Within GGA-PBEsol, tetragonal BaNi2As2 (I4/mmm) (+1.2% uniaxial strain along [110]) is found to have a mean lateral strain ε$_{lat}$ of -0.508 %.
lanthanum oxyselenide (P$\bar{3}$m1, no. 164) (-1% uniaxial deformation along [0001]) was studied in GGA-PBEsol, where its mean lateral strain ε$_{lat}$ equals 0.297 %.
Within PBE+D3(BJ), ordered In$_{0.25}$Ga$_{0.75}$Se$_{0.75}$S$_{0.25}$ (P3m1, no. 156) (+3% uniaxial deformation along [1$\bar{1}$00]) is found to have a mean lateral strain ε$_{lat}$ of -0.749 %.
Within GGA-PBEsol, V$_2$Co$_3$Cu$_3$ (C2/m, no. 12) (-4.5% uniaxial deformation along [001]) (remark: doubtful) is found to have a mean lateral strain ε$_{lat}$ of 1.841 %.
ordered InGa$_{0.5}$Al$_{0.5}$O$_3$ (P$\bar{6}$m2, no. 187) (-3% uniaxial deformation along [11$\bar{2}$0]) was studied in DFT-LDA, where its mean lateral strain ε$_{lat}$ equals 1.004 %.
ordered RuGe$_{0.25}$Si$_{0.75}$ (R3, no. 146) (-2.4% uniaxial deformation along [0001]) was studied in r²SCAN, where its mean lateral strain ε$_{lat}$ equals 0.581 %.
Within GGA-PBEsol, InGaN2 (P3m1) (+0.5% uniaxial strain along [0001]) is found to have a mean lateral strain ε$_{lat}$ of -0.110 %.
Ag$_2$InSn (P$\bar{6}$m2, no. 187) (+1.5% uniaxial deformation along [0001]) was studied in GGA-PBE, where its mean lateral strain ε$_{lat}$ equals -0.533 %.
Ba$_3$Cd$_2$Sb$_4$ (C2/m, no. 12) (+2% uniaxial deformation along [010]) was studied in GGA-PBE, where its mean lateral strain ε$_{lat}$ equals -0.701 %.
Within GGA-PBEsol, wurtzite zinc monoselenide (P6$_3$mc, no. 186) (+0.5% uniaxial deformation along [0001]) is found to have a mean lateral strain ε$_{lat}$ of -0.140 %.
Within GGA-PBEsol, ordered In$_{0.75}$Al$_{0.25}$P$_{0.5}$Sb$_{0.5}$ (R3m, no. 160) (-0.5% uniaxial deformation along [11$\bar{2}$0]) is found to have a mean lateral strain ε$_{lat}$ of 0.179 %.
Sn$_2$Ge$_5$Si$_5$ (P3m1, no. 156) (+1% uniaxial deformation along [11$\bar{2}$0]) was studied in GGA-PBE, where its mean lateral strain ε$_{lat}$ equals -0.202 %.